First-principles data

[optB86b-vdW] bilayer SnS2 in antiparallel alignment as it slides from the AbC AcB to the AbC BaC configuration, -2% in-plane biaxial strain, sites labeled bottom to top, uppercase for anions and lowercase for cations (remark: not checked against measurements): lattice const. (fixed to the 1L value at this strain) = 3.596 angstrom, change in the electrostatic potential step (top vacuum minus bottom vacuum) = -20.7 mV, magnitude of ΔP_2D/2 on switching (out-of-plane dipole per unit area) = 0.092 pC/m, second-order 2D elastic constant C11 of a single sheet = 85.3 N/m, second-order 2D elastic constant C12 of a single sheet = 22.1 N/m
[LDA] 5-layer stack of BN in Ab Ca Ab Ba Ac stacking, stacking order: bottom → top, anions: uppercase (remark: not checked against measurements): a (fixed at the monolayer value) = 2.489 angstrom, electrostatic potential of the top vacuum region relative to the bottom one = 150.2 mV, out-of-plane 2D polarisation (positive upwards) = 1.330 pC/m
[optB86b-vdW] a parallel bilayer of InSe sliding from AbbA BccB to AbbA CaaC stacking, at +1% biaxial strain, sites lettered from the bottom, anions in capitals (remark: not checked against measurements): lattice const. (fixed to the 1L value at this strain) = 4.062 angstrom, change in the electrostatic potential step (top vacuum minus bottom vacuum) = 8.9 mV, magnitude of ΔP_2D/2 on switching (out-of-plane dipole per unit area) = 0.039 pC/m, second-order 2D elastic constant C11 of a single sheet = 49.5 N/m, second-order 2D elastic constant C12 of a single sheet = 12.5 N/m
[r²SCAN+rVV10] a 6-layer stack of WS2 in AbA BcB AbA BcB AbA BcB stacking, sites lettered from the bottom, anions in capitals: a (fixed at the monolayer value) = 3.173 angstrom, electrostatic potential of the top vacuum region relative to the bottom one = -52.6 mV, out-of-plane 2D polarisation (positive upwards) = -0.466 pC/m
[rev-vdW-DF2] AbA-CaC-AbA-BaB stacking polytype of 4-layer MoS2, stacking order: bottom → top, anions: uppercase (remark: not checked against measurements): a (fixed at the monolayer value) = 3.163 angstrom, layer-layer binding energy per vdW interface = 22.69 meV/Å^2, electrostatic potential of the top vacuum region relative to the bottom one = -0.2 mV, out-of-plane 2D polarisation (positive upwards) = -0.002 pC/m
[optB86b-vdW] a parallel bilayer of MoSe2 sliding from AbA BcB to AbA CaC stacking, under a vertical pressure of 8 GPa, sites lettered from the bottom, anions in capitals (remark: not checked against measurements): a (fixed at the monolayer value) = 3.291 angstrom, change in the electrostatic potential step (top vacuum minus bottom vacuum) = 247.3 mV, magnitude of ΔP_2D/2 on switching (out-of-plane dipole per unit area) = 1.095 pC/m, second-order 2D elastic constant C11 of a single sheet = 116.4 N/m, second-order 2D elastic constant C12 of a single sheet = 25.3 N/m
[rev-vdW-DF2] 0°-aligned WSe2 bilayer undergoing interlayer slip from AbA-BcB to AbA-CaC stacking, under a normal load of 4 GPa, stacking sequence read from the bottom, uppercase = anion (remark: not checked against measurements): a (fixed at the monolayer value) = 3.299 angstrom, change in the electrostatic potential step (top vacuum minus bottom vacuum) = 197.9 mV, magnitude of ΔP_2D/2 on switching (out-of-plane dipole per unit area) = 0.876 pC/m, second-order 2D elastic constant C11 of a single sheet = 124.9 N/m, second-order 2D elastic constant C12 of a single sheet = 22.6 N/m
[rev-vdW-DF2] a stack of α-In2Se3 (fourfold side up), α-In2Se3 (fourfold side down) and α-In2Se3 (fourfold side down) (bottom to top) in AcBbA CbBaC AbBcA stacking, sites lettered from the bottom, anions in capitals (remark: not checked against measurements): a (fixed at the monolayer value) = 4.057 angstrom
[LDA] AbA CaC AcA configuration of a MoS2/WS2/MoS2 heterostack (bottom → top), stacking listed bottom to top, anions in uppercase, layers strained to a common in-plane lattice constant (remark: not checked against measurements): unit-cell parameter = 3.124 angstrom, electrostatic potential of the top vacuum region relative to the bottom one = 82.3 mV, out-of-plane 2D polarisation (positive upwards) = 0.729 pC/m
[LDA] 4-layer stack of H-MoTe2 in AbA CaC AbA BcB stacking, stacking order: bottom → top, anions: uppercase (remark: not checked against measurements): a (fixed at the monolayer value) = 3.465 angstrom, electrostatic potential of the top vacuum region relative to the bottom one = -69.3 mV, out-of-plane 2D polarisation (positive upwards) = -0.614 pC/m
[rev-vdW-DF2] stack of MoSe2, MoSe2 and WSe2 (bottom to top) in AbA BcB AbA stacking, stacking listed bottom to top, anions in uppercase, layers strained to a common in-plane lattice constant (remark: not checked against measurements): unit-cell parameter = 3.296 angstrom, layer-layer binding energy per vdW interface = 22.59 meV/Å^2, electrostatic potential of the top vacuum region relative to the bottom one = 39.8 mV, out-of-plane 2D polarisation (positive upwards) = 0.352 pC/m
[PBEsol] monolayer Ga2Se3 in the α-In2Se3 structure, relaxed from an initially polar configuration at a biaxial strain of +1%, lower cations in fourfold and upper cations in sixfold coordination (remark: not checked against measurements): unit-cell parameter = 3.809 angstrom, separation of the two outermost atomic planes = 6.26 angstrom, height of the middle anion above the metals' mean = 0.383 Å, out-of-plane 2D polarisation (positive upwards) = -10.22 pC/m, step in the planar-averaged electrostatic potential, upper vacuum minus lower = -1.154 V, mean in-plane 2D stress (positive if tensile) = 1.19 N/m